Simulation summary

At the HISS level, H interstitial close to the Si(111)/SiO₂ interface (d = 0.1 Å from interface 1 into a-SiO₂, bonding: 2 Si (q = +1), 1 Si (q = -1)) (remark: one site in one model; its rebonding leaves an atom further out short of a bond; the same calculation in HSE06 missed its lab check) shows a transition level above valence band of Si (+1/-1) of 0.84 eV.